bare Ru(0001) surface versus a methylated amorphous SiO₂ surface used to model SiOCH, with 2.8 Si-CH₃ and 1.4 OH per nm², initial uptake of bis(ethylcyclopentadienyl)ruthenium after the inhibitor methoxytrimethylsilane (100 Pa; a layer with a one-molecule gap in each cell wherever it stays), precursor partial pressure 10 Pa / transition-state theory on r²SCAN+rVV10 (no better than guessing on published processes) (remark: this method missed its lab check on sticking probabilities; first steps on ideal surfaces, not a film's selectivity; one patch of a glass that a learned potential made; the slab may have a lower form; this approach missed its lab check on selectivity; uptake on Ru(0001) is rough; uptake on SiOCH may be too high) / log10 of the ratio of the uptake rate on Ru(0001) to that on SiOCH at 250 °C 17.7 / log10 of the ratio of the uptake rate on Ru(0001) to that on SiOCH at 350 °C 14.0